With RPBE//rev-vdW-DF2, we obtain for the reaction HCl* + O* → OH* + Cl* on Ru(0001) (remark: a lower minimum lies just before the saddle; the top lies below the separated reactants or products) a barrier height from the separately adsorbed reactants of -0.04 eV.
With r2SCAN with half a core hole, we obtain for an O atom (neighbours Ga at 1.92 Å (which has 5 O), Zn at 1.98 Å (5 O), Zn at 2.02 Å (4 O), In at 2.24 Å (6 O)) in InGaZnO₄ with an amorphous structure (quenched structure 7 without defects, reorganized into a lower-energy form, spectrum broadened by 1 eV, energy scale aligned using the measured ZnO peak) (remark: not checked against measurements; a learned potential made the glass) an O K-edge XAS peak cross-section (1st of 3 peaks) of 1.37 Mb, a cross section at the 2nd of 3 maxima in the O K-edge NEXAFS of 0.66 Mb and a σ_abs at the 3rd of 3 O K-edge peaks of 0.92 Mb.
With DFT (r2SCAN), we obtain for an O atom (bonded to 4 In; 3.39 Å from the defect) at interstitial H (charge -1; as H on metal; nearest metals In at 1.8 Å, In at 2.0 Å, In at 2.5 Å, In at 3.3 Å and In at 3.7 Å) in In₂O₃ with an amorphous structure (remark: not checked against measurements; a learned potential made the glass; usually not the lowest form at this charge; without the cell's charged background, about 0.2 eV higher per unit of positive charge; with the core hole its sign may differ) an initial-state oxygen 1s core-electron binding energy minus its mean value in the film without defects of -0.35 eV and an O 1s binding energy shift in the initial-state approximation, relative to the same atom without the defect of -0.21 eV.
Calculations on the reaction Ir(CH₂CHCH₂)(CO)₃* + H* → Ir(CO)₃* + CH₃CHCH₂* on the Al/Ir-terminated IrAl(110) surface with rev-vdW-DF2 (remark: this method missed its lab check; only an estimate, as no saddle converged) yield a barrier height from the separately adsorbed reactants of 0.77 eV.
With PBE0-D3(BJ)//ωB97X-D3(BJ), we obtain for the gas-phase reaction e + RuH₂F₂ → RuH₂F + F⁺ + 2e (remark: not checked against measurements; a species has a lower, rearranged form) a thermodynamic energy threshold E_thr at 0 K of 22.24 eV.
Calculations on the reaction [C11H19O2]* + HfCp(NMe2)3 → NMe2* + [C11H19O2]Hf(C5H5)(NMe2)2 (HfCp(NMe2)3 = (cyclopentadienyl)tris(dimethylamido)hafnium) at a full inhibitor layer of 2,2,6,6-tetramethyl-3,5-heptanedione (enol) (bound by Hthd + NH2* → C11H19O2* + NH3; 1.7 per nm²), less one molecule per cell, on amorphous Si₃N₄ with surface densities of 4.3 NH₂ and 4.3 NH per nm² (simulation cell cross-section 1.16 nm²) with ωB97M-V//r2SCAN+rVV10 (remark: not checked against measurements; from a constrained structure, not a true saddle; its edge-sharing tetrahedra may be unusually reactive; one patch of a glass that a learned potential made; the reference layer relaxed to a lower form; the slab has a lower form) yield a ΔE‡ relative to the separated reactants of 4.23 eV and an activation barrier from the adsorbed state of 5.30 eV.
With r2SCAN + Kubo-Greenwood on PBEsol geometries, we obtain for randomly placed V atoms on Al sites in Al3V in I4/mmm (D022 structure, 6.2 per 100 lattice sites, or 8% of the Al sites, begun with parallel moments, atoms at rest, averaged over directions) (remark: not checked against measurements; unreliable and perhaps mostly an artifact, as the method gives even the perfect crystal a sizable resistivity; the host has few or slow carriers, so it may be off severalfold; some moments ended antiparallel, which may not be the lowest order; this functional tends to overestimate metals' moments) a spin-up residual resistivity (spin parallel to the initial moments) of 730 micro-ohm cm and a single-spin-channel residual resistivity ρ_0 (spin antiparallel to the initial magnetisation) of 910 micro-ohm cm.
Calculations on Pt in place of one Si atom 2.7 Å below the Si-terminated hexagonal MoSi2(10-11) surface with RPBE on rescaled rev-vdW-DF2 geometries (remark: the same calculation in rev-vdW-DF2 missed its lab check on pure metals) yield a Pt-for-Si substitution energy vs. solid platinum and silicon of 0.86 eV and a segregation energy relative to the equivalent site 4.5 Å below the surface (negative if this site is favored) of -0.40 eV.
Calculations on cyclo[CH₂CH₂CH₂CHCH](ads) on W(110) with optB88-vdW//rev-vdW-DF2 (remark: the same calculation in rev-vdW-DF2 missed its lab check on binding energies) yield an adsorption Gibbs free energy ΔG_ads(T, p) at T = 200 °C and p = 10 Pa, harmonic approximation of -0.49 eV, an adsorption Gibbs free energy ΔG_ads(T, p) at T = 300 °C and p = 10 Pa, harmonic approximation of -0.21 eV and an adsorption Gibbs free energy ΔG_ads(T, p) at T = 400 °C and p = 10 Pa, harmonic approximation of 0.07 eV.
With B2GP-PLYP-D3(BJ)//ωB97X-D3(BJ), we obtain for gaseous ZnS (name: zinc monosulfide) (remark: not checked against measurements) an IP_vert of 8.66 eV, an adiabatic ionisation energy of 8.60 eV, a vertical EA of 2.24 eV and a vertical detachment energy (VDE) of the anion of 2.32 eV.
With PBEsol ΔSCF on r2SCAN+rVV10 geometries, we obtain for a surface N atom (bonded to 2 H and Al, and to Al of the adsorbate; donating 2 H bonds to N; level with the adsorbate-free surface's top heavy atom; one of 2 alike) beside the adsorbed product of the step N-H* + AlBr3 → N-AlBr2* + HBr on AlN(10-10), with one NH2 on each top Al and one H on each top N (coverage 1.08 per nm²) (remark: its lab check passed, but had no case like this; the product may have lower forms) a N 1s core ionization energy (relative to the vacuum level of the surface with no adsorbate, calibrated using one experimental peak) of 402.32 eV and a N 1s chemical shift referenced to the substrate's own N 1s line of 1.38 eV.
Calculations on the reaction SiH3CH3(g) → SiH3* + CH3* (dissociative adsorption) at two neighbouring atoms of a step's edge (bare Si and bare Si) on otherwise H-covered Si(001)-2×1 with unrebonded SB steps (4.73 nm² cell) with r2SCAN+rVV10 yield a Si-Si internuclear distance across the new bond in the optimized product structure of 2.35 Å and a C–Si distance for the bond formed in the reaction, in the product of 1.89 Å.
With PBEsol + Boltzmann transport with a constant mean free path, we obtain for YCu₂Sn₂ in P4/nmm, #129 (at the r2SCAN equilibrium geometry) (remark: the same calculation in r2SCAN missed its lab check) an apparent Hall density at T = 295 K based on the magnitude of the average R_H of 2.47 ×10²² cm⁻³ and a Hall mobility at 295 K divided by the mean free path in nm of 1.56 cm² V⁻¹ s⁻¹.
Calculations on the gas-phase ion-pair formation e⁻ + TaCl4(NEtMe) → TaCl3(NEtMe)⁺ + Cl⁻ + e⁻ with PBE0-D3(BJ)//ωB97X-D3(BJ) (remark: not checked against measurements) yield a thermodynamic energy threshold E_thr at 0 K of 6.57 eV.
With optB88-vdW//rev-vdW-DF2, we obtain for SiF₂I₂/C54-TiSi₂(111) (Si-terminated) (remark: the same calculation in rev-vdW-DF2 missed its lab check on binding energies) an adsorption Gibbs free energy ΔG_ads(T, p) at T = 200 °C and p = 10 Pa, harmonic approximation of 0.74 eV, an adsorption Gibbs free energy ΔG_ads(T, p) at T = 300 °C and p = 10 Pa, harmonic approximation of 1.00 eV and an adsorption Gibbs free energy ΔG_ads(T, p) at T = 400 °C and p = 10 Pa, harmonic approximation of 1.26 eV.
With DFT (r2SCAN), we obtain for S substituting for Ni at the coincidence interface of Pnma NiSi(010) with Ta-terminated WC-type TaN(0001) (one solute atom per 1.42 nm², matched at 5:19 surface cells, rotated by 7.4°, TaN strained by 3.5% and -3%) (remark: not checked against measurements; an idealized interface, with no sites tried inside the TaN) a lowest segregation energy, referenced to a substitutional site in bulk NiSi (negative values favour segregation) of -2.71 eV.
With r2SCAN+rVV10, we obtain for an N atom (bonded to 2 C and Sn; accepting an H bond from O) of intact adsorbed Sn(NMe2)4 on amorphous HfO₂ with 6.7 OH groups/nm² (coverage = 0.84/nm2) (remark: one small patch, and a learned potential made the glass; at best metastable, as a reacted form is lower; a bond of the surface opens) a distance from N to its nearest bonded C neighbour of 1.46 Å, a longest N–C bond of 1.47 Å, a length of the N–Sn bond of 2.11 Å, a H···acceptor distance of the hydrogen bond accepted from O of 1.53 Å and a height along the surface normal, measured from the adsorbate-free slab's topmost heavy atom of 0.9 Å.
With r2SCAN+rVV10//rev-vdW-DF2, we obtain for the reaction Ti(CH3CH(CH3)O)4(NH2)* → Ti(CH3CH(CH3)O)4* + NH2* on N/Ti-terminated TiN(100) (remark: this method puts whole depositions too far uphill) a surface reaction energy ΔE, each adsorbate in its own cell of 0.44 eV.
Calculations on a Si vacancy near the SiO₂/4H-SiC interface, with SiO₂ on both polar faces (SiO₂ on Si-face 4H-SiC(0001), interface 1, 5.8 Å deep in the 4H-SiC, site with 4 C neighbours) with DFT (r2SCAN) (remark: one site in one model; the same calculation in HSE06 missed its lab check) yield an E_t − E_v (-2/-3), 4H-SiC of 2.51 eV.
With scalar-relativistic r2SCAN, we obtain for an isolated system of two neutral tantalum atoms (zero of energy at infinitely separated atoms, lowest electronic state obtained) (remark: not checked against measurements) a two-body interaction energy at 0.9 Å separation of 433.6 eV and a two-body interaction energy at 1 Å separation of 254.4 eV.
Calculations on the reaction MoCp(CO)2(NO)* → Mo(CO)2(NO)* + (Cp)* on Mo(110) precovered with 11.4 H per nm² (1.75 nm² cell) with harmonic transition-state theory on r2SCAN+rVV10//rev-vdW-DF2 (remark: the same calculation in rev-vdW-DF2 missed its lab check on clean surfaces' barriers; an adsorbed state may be short-lived; DFT didn't follow the whole path; may be too fast, as any rise to the separated fragments isn't counted) yield a log10 of the forward rate constant in s⁻¹ at 200 °C of -35.1, a log10 of the forward rate constant in s⁻¹ at 300 °C of -26.6 and a log10 of the forward rate constant in s⁻¹ at 400 °C of -20.6.
With r2SCAN+rVV10//rev-vdW-DF2, we obtain for the reaction Al(Cp)* → Al* + (Cp)* on Al-terminated θ-CuAl2(001) precovered with 10.9 Al per nm² (cell cross-section 1.46 nm^2) (remark: the same calculation in rev-vdW-DF2 missed its lab check on clean surfaces' barriers; it binds differently on the clean surface; the clean surface's value is doubtful) a ΔE_TS relative to the clean surface (gas-phase reference for both) of -0.55 eV.
Calculations on Ni on Ga's site at the threading edge (a-type) dislocation in GaN in P63mc (Burgers vector 1/3⟨11-20⟩, line along [0001], glide plane (1-100), core structure: 5/7 ring, one defect per 10.4 Å of line) with DFT (r2SCAN) yield a nearest-neighbour distance of Ni in the bulk, charge state 0 of 1.94 Å, a q_Löwdin(Ni), bulk, defect charge 0 of 1.37 e, a Hirshfeld magnetic moment of Ni in the bulk in charge state 0 of 1.85 μ_B and a V_rel in bulk (charge state 0) of -0.6 Å³.
With DFT (r2SCAN), we obtain for an O atom (bonded to 1 In and 2 Zn; 3.98 Å from the defect) at interstitial H (charge -1; as H on metal; nearest metals Zn at 1.6 Å, In at 2.0 Å, In at 3.3 Å, Ga at 3.4 Å and In at 3.6 Å) in amorphous oxide with a metal composition of In:Ga:Zn = 2:2:1 (remark: not checked against measurements; a learned potential made the glass; usually not the lowest form at this charge; includes a lasting rearrangement of the glass; without the cell's charged background, about 0.2 eV higher per unit of positive charge; with the core hole its sign may differ) an initial-state oxygen 1s core-electron binding energy minus its mean value in the film without defects of -0.72 eV and an O 1s binding energy shift in the initial-state approximation, relative to the same atom without the defect of -0.09 eV.